First-principles data

With optB88-vdW//rev-vdW-DF2, we obtain for the reaction Ru(PhEt)* → Ru(cyclo[C(CHCH3)CHCHCHCHCH])* + H* on Ru(0001) (PhEt: ethylbenzene) (remark: the same calculation in rev-vdW-DF2 missed its lab check) an activation energy from the adsorbed reactant of 0.90 eV.

Calculations on the elementary step CH₃CH₂C(O)CCHCCHCH* + * → CH₃CH₂C(O)CCHC* + C₂H₂* on Mo(110) with RPBE//rev-vdW-DF2 (remark: the barrier may be too low, as DFT didn't follow the whole path) yield an activation energy from the adsorbed reactant of 0.70 eV.